Simulation summary

* BaGeO3(001)/MgO(100) junction: r2SCAN+rVV10 work of interfacial separation 0.665 J/m2, shortest film–substrate distance 2.22 Å, interface dipole potential step ΔV -1.74 eV
* In0.3125Al0.6875P/Al0.375Ga0.625As heterojunction, (001) orientation, at the in-plane lattice constant of GaAs: HSE06 with spin–orbit coupling conduction band discontinuity ΔEc (positive if higher in the second layer) 0.312 eV, valence band discontinuity ΔEv (positive if higher in the first layer) -0.586 eV, computed band gap Eg of the first layer 2.09 eV, computed band gap Eg of the second layer 1.81 eV
* CaCrO4(110)/ZnO(10-10) stack: r2SCAN+rVV10 with HSE06 band edges valence band discontinuity ΔEv (positive if higher in the film) -1.43 eV, conduction band discontinuity ΔEc (positive if higher in the film) -0.391 eV
* SrZrO3/K0.5Na0.5Ta0.5Nb0.5O3 heterojunction, (001) orientation, at the in-plane lattice constant of KNbO3: a dielectric-dependent hybrid with spin–orbit coupling valence band discontinuity ΔEv (positive if higher in the first layer) -0.421 eV, computed band gap Eg of the first layer 5.90 eV, computed band gap Eg of the second layer 3.35 eV
* Ca3BiN(100)/Ca3SnO(100) junction, fit 2: r2SCAN+rVV10 work of interfacial separation 2.52 J/m2, shortest film–substrate distance 2.36 Å, interface dipole potential step ΔV -0.159 eV
* Ti5Si3(10-10)/Ba3MgNb2O9(11-20) junction: r2SCAN+rVV10 (remark: this method failed a lab check: work of separation) work of interfacial separation 2.57 J/m2
* Ga2Te5(101)/Ta3N5(001) stack: r2SCAN+rVV10 with HSE06 band edges valence band discontinuity ΔEv (positive if higher in the film) 0.938 eV, conduction band discontinuity ΔEc (positive if higher in the film) 0.197 eV
* GaGeTe(0001)/tetragonal BaTiO3(100) stack: r2SCAN+rVV10 with HSE06 band edges valence band discontinuity ΔEv (positive if higher in the film) 2.71 eV, conduction band discontinuity ΔEc (positive if higher in the film) 0.234 eV